Simulation summary

Within DD-r2SCAN, the P vacancy in indium monophosphide (InP) (spin state with total moment 1 μB for defect charge +2 and 0 μB for defect charge +1) (remark: one charge is never the lowest (negative U)) is found to have a mass-weighted displacement ΔQ between the charge states (+2/+1) of 10.92 amu^½ Å and a largest displacement of an atom between the charge states (+2/+1) of 0.67 Å. the reaction Mo(N(CH3)2)2(NH)* → Mo(N(CH3)2)2N* + H* on Mo/N-terminated β-Mo2N(001) was studied in optB88-vdW//rev-vdW-DF2 (remark: this method puts whole depositions too far uphill), where its reaction energy (each species adsorbed separately) equals -0.45 eV. Within CCSD(T)-corrected RPA+rSE//r2SCAN+rVV10, HfCl4 adsorbed on β-Si3N4(0001) with 6.0 Si-H and 6.0 NH per nm² (coverage 0.67 per nm², intact) (remark: not checked against measurements) is found to have an adsorption energy (negative if bound) of -0.62 eV. Within r2SCAN+rVV10, the reaction GeH4(g) + Cl* → GeH3* + HCl(g) (exchange with a surface group; the two bonds swap partners) at a surface Ge atom next to Si on Si(001)-2x1:Cl (cell cross-section 2.36 nm² parallel to the surface) (remark: not checked against measurements; includes a rearrangement after desorption) is found to have an overall barrier (largest rise from any state to a later one, desorption included) of 1.51 eV. Within ωB97M-V/C-PCM//B3LYP-D4, the aqueous cleavage of the Si-O bond of Si(OSiH3)2(CH3)-OSiH3 (a cluster model of a low-k organosilicate) by acetic acid (direct reaction in 1 M etchant without forming an adduct, 3 extra explicit solvent waters) (remark: this method missed its lab check) is found to have a Gibbs energy of the reactant complex relative to the separated reactants (25 °C) of 39.1 kJ/mol, a Gibbs energy of the transition state relative to the separated reactants (Si-O forms, Si-O breaks and 4 H transfers, 25 °C) of 107.6 kJ/mol and a Gibbs energy of the product complex relative to the separated reactants (25 °C) of 57.7 kJ/mol. Within ωB97M-V/SMD//B3LYP-D4 with no outer waters, the aqueous [MoO2F4]²⁻ ion (geometry: octahedral, multiplicity: 1) is found to have a HOMO energy of -10.392 eV, a LUMO energy (may be a diffuse state) of 0.197 eV, a continuum solvation energy of -856.8 kJ/mol and a dipole moment (about the center of mass) of 2.56 D. A C atom (bonded to 3 H and C; one of 2 alike) of intact adsorbed iPrOH on Ru(0001), with a quarter layer of O in hcp hollows (2×2) (coverage 0.99 per nm²) was studied in PBEsol ΔSCF on r2SCAN+rVV10 geometries (remark: not checked against measurements; the hole is probably overscreened in this small cell), where its core-level C 1s binding-energy shift (relative to C bonded to 3 H and C in gaseous iPrOH, after adding the adsorbate-free surface's work function) equals -0.22 eV. Within transition-state theory on r2SCAN+rVV10, one CO molecule in p-OSG (SiCOH) with 2 CH3 per 3 Si (cell composition Si27C18O45H54) (at the bottleneck of one simulation cell, centered 2.83 Å from the nearest atom of the unperturbed glass, shortest guest–host contact C···H 2.77 Å) (remark: not checked against measurements; the glass is a bond-switching model; the top is approximate, as no saddle converged; uncertain by an order of magnitude or more; a real film may be far more permeable) is found to have a log10 of the permeability in mol/(m s Pa) (that cell's, dilute gas, 25 °C) of -11.5, a log10 of the permeability in mol/(m s Pa) (that cell's, dilute gas, 200 °C) of -12.1 and a log10 of the permeability in mol/(m s Pa) (that cell's, dilute gas, 400 °C) of -12.3. gaseous InMe2I (name: iododimethylindium) was studied in ωB97X-D3(BJ), where its In-C distance (center to ligand) equals 2.131 Å, its In-I distance equals 2.655 Å, its C-In-C angle equals 136 degrees and its C-In-I angle equals 112 degrees. An S atom (bonded to H and C, and to Ni of the surface) of intact adsorbed EtSH on NiAl(110) (clean surface) (surface coverage 1.08 nm⁻²) was studied in r2SCAN+rVV10, where its bond length S-H equals 1.35 Å, its bond length S-C equals 1.83 Å, its bond length S-Ni (to the surface) equals 2.23 Å and its height above the adsorbate-free surface's top heavy atom equals 2.3 Å. gaseous SiMe(OEt)3⁺ (doublet, cation of: triethoxy(methyl)silane) was studied in ωB97X-D3(BJ), where its Si-C distance (center to ligand) equals 1.821 Å, its shortest Si-O distance (center to ligand) equals 1.606 Å, its longest Si-O distance (center to ligand) equals 1.794 Å, its smallest C-Si-O angle equals 106 degrees, its largest C-Si-O angle equals 119 degrees and its smallest O-Si-O angle equals 97 degrees. A substitutional B impurity at the O site in quartz-type germanium(IV) oxide was studied in DD-RSH-CAM (remark: a further charge may be stable), where its highest stable charge equals 3 e. Within PBE0-D3(BJ)/SMD//B3LYP-D4, the oxidation of the Ge–H bond in the SiGe cluster model Ge(SiH3)F2–H by HO2⁻ in water (stepwise oxidation mechanism, 3 additional explicit waters, etchant concentration 1 mol/L) (remark: this method missed its lab check; no saddle was found, so a constrained structure stands in for it) is found to have a Gibbs energy of the first transition state relative to the separated reactants (Ge-O forms, 25 °C) of 17.1 kJ/mol. Within r2SCAN+rVV10//rev-vdW-DF2, acac(ads) + N2H4(ads) → Hacac(ads) + NH2NH(ads) on Mo(110) (Hacac: acetylacetone (enol), acac: acetylacetonate) (remark: not checked against measurements) is found to have a reaction energy (each species adsorbed separately) of -0.05 eV. SiCH3 adsorbed on Si-terminated tetragonal MoSi2(112) was studied in RPBE//rev-vdW-DF2 (remark: the same calculation in rev-vdW-DF2 missed its lab check; the surface itself rearranges), where its formation energy (against CH4(g), SiH4(g) and H2(g)) equals 0.34 eV. The reaction N(surface) + 3/2 Cl2(g) → 3 Cl(surface) + 1/2 N2(g) on initially bare GaN(10-10) with 3.0 N per nm² removed and 3 Cl put in place of each (simulation cell with a 0.99 nm² cross-section parallel to the surface) was studied in RPBE//r2SCAN+rVV10 (remark: not checked against measurements; a rebuilt layer, which a real surface needn't reach), where its mean reaction energy (from zero up to this coverage) equals -4.66 eV.